| Crystal | Space group | Case | Theory | Nearest-neighbor Re-O distance (charge state -2) [Å] | Re off-site displacement, q = -2 [Å] |
|---|---|---|---|---|---|
| rhombohedral LaAlO3 | R-3c | Re on Al's site | HSE06 | 2.11 | 0.01 |